W2TiTa2C5 [R3m] / SevenNet-l3i5 (machine-learned potential) / B0 300 GPa
Y6Ag4AlGa [C2/m], +1.6% biaxial strain in the (010) plane / PET-MAD-S 1.6 (machine-learned potential) / E_strained − E_unstrained 4.381 meV atom⁻¹ / mean in-plane stress (negative in compression) 1.835 GPa
Mn2Co4AlGe [P4/mmm], +1.5% uniaxial strain along [001] / PBEsol / calculated bandgap energy 0.00 eV
Hg2Be3S4Se [I-4m2] / r2SCAN / V/N 19.1 A^3/atom
rhombohedral magnesium zinc oxide Mg4Zn3O7 [R-3m] / rigid-ion Morse (force field) (remark: without LO-TO splitting) / ω_max(Γ) 725 cm^-1
monoclinic intermetallic Ca2CoPt3 [C2/m] / HISS / calculated bandgap energy 0.00 eV
beta-WSi2, +2% uniaxial deformation along [0001], cell otherwise fixed / LDA / E_strained − E_unstrained 6.520 meV atom⁻¹ / uniaxial tensile stress (negative in compression) 8.255 GPa
orthorhombic cadmium tin oxide CdSnO2 [Pmm2] / HSE06+D3(BJ) / calculated bandgap energy 1.20 eV
La3PtPd8 [R-3m] / PBEsol / lowest zone-center optical phonon frequency (negative if imaginary) 19.63 cm^-1
Au3AgIn3Sb2 [I-4m2] / optB88-vdW / N(E) within ~0.2 eV of EF 0.297 states/eV per atom
monoclinic calcium tin chloride CaSnCl4 [C2/m], at the lattice parameters of CaSnBr4 / rev-vdW-DF2 / electron effective mass m* 1.03 mₑ
Mg3Sn2ZnO6 [P4mm], at 4.5 GPa / r2SCAN / electron effective mass m* 0.30 mₑ
ErAgIn [P-62m] / PBEsol / theoretical density 9.354 g/cm³ / mean nearest-neighbour (NN) spacing 2.936 Å / lattice constant a 7.265 Å / unit cell dimension c 4.544 Å / In-site bond length averaged over the 9 nearest neighbours 3.005 Å
orthorhombic ordered Mg0.25Cd0.75Se0.75Te0.25 [Pmm2] / SOGGA / N(E) within ~0.2 eV of EF 0.199 states/eV per atom
tetragonal lithium zinc aluminum selenide LiZn2AlSe4 [I-4] / HSE06 / B0 52 GPa
Ir3AgCu2Al2 [Pmmm] / LDA / N(E) within ~0.2 eV of EF 0.412 states/eV per atom
hexagonal niobium carbide NbC [P-6m2], ε_[0001] = +0.8%, uniaxial / HSE12 / calculated bandgap energy 0.00 eV [measured: unstrained NbC (NaCl type, Fm-3m): band gap 0 eV (a metal, no gap)]
rhombohedral CIN [R3m], under 1 GPa pressure / DD-RSH-CAM / calculated minimum vertical band gap 7.210 eV
hexagonal intermetallic PuGa2 [P6/mmm], biaxially strained by +2.25% in the (11-20) plane / PBEsol / N(E) within ~0.2 eV of EF 2.062 states/eV per atom / mean carrier speed at the Fermi energy 1.377 10⁵ m/s / spin polarisation of the electronic states near the Fermi level 70.51 % / highest spin moment of any atom 5.244 μB / E_strained − E_unstrained 7.114 meV atom⁻¹ / mean in-plane stress (negative in compression) 2.806 GPa
tetragonal intermetallic PtCuAl6 [P4/mmm], under 3 GPa pressure / PET-OMat-S (machine-learned potential) / V/N 14.8 A^3/atom
rhombohedral indium gallium antimonide In6GaSb7 [R3] / PBEsol / lowest zone-center optical phonon frequency (negative if imaginary) 44.06 cm^-1
trigonal magnesium titanium fluoride MgTiF6 [P-31c], ε_[0001] = -3%, uniaxial / HSE06 / calculated bandgap energy 7.02 eV
V7Ge [Pm-3] / HSE06 / calculated bandgap energy 0.00 eV
tetragonal intermetallic Ta2MnAu9 [P4/mmm] / PET-OMat-S (machine-learned potential) (remark: without LO-TO splitting) / ω_max(Γ) 125 cm^-1
Hg3CdS4 [Amm2] / SOGGA11 / V/N 28.5 A^3/atom
tetragonal Cs2RuCl2Br4 [I4/mmm] / BLYP / magnetic moment 0.22 μB/atom
cubic intermetallic RuWPtAl [F-43m] / LDA / N(E) within ~0.2 eV of EF 1.142 states/eV per atom / mean carrier speed at the Fermi energy 2.137 10⁵ m/s
rhombohedral ordered Mg0.25Hg0.5Zn0.25Te [R3m], R3m configuration, 30% heteroatomic pairs / HSE06 / energy difference ΔE with respect to the R3m arrangement having 40% dissimilar-atom pairs 0.108 meV atom⁻¹
cubic intermetallic MgTaRuAu [F-43m], at the lattice parameters of MgTaRuIr / r2SCAN / N(E) within ~0.2 eV of EF 0.679 states/eV per atom / mean carrier speed at the Fermi energy 4.075 10⁵ m/s / elastic stiffness c11 232.7 GPa / elastic stiffness c12 264.1 GPa / elastic stiffness c44 95.32 GPa
orthorhombic intermetallic Sc2IrCoGa4 [Amm2], biaxially strained by -1% in the (001) plane / BLYP / N(E) within ~0.2 eV of EF 0.722 states/eV per atom
Hf6PdSn [P3], on the lattice of Ti6PdSn / r2SCAN / N(E) within ~0.4 eV of EF 0.668 states/eV per atom
rhombohedral In6AlP5Sb2 [R3m], biaxially strained by -1.2% in the (0001) plane / r2SCAN / lattice constant a 4.203 Å / unit cell dimension c 74.11 Å / theoretical density 4.897 g/cm³ / mean nearest-neighbour (NN) spacing 2.566 Å / minimum first-shell coordination distance d_min of Sb 2.653 Å / longest Sb–X distance (X = first-shell neighbor) 2.819 Å